DFT results

DFT-r2SCAN run on Sr4Se2BrCl3 (Cm) finished: average volume per atom = 31.5 Å3/atom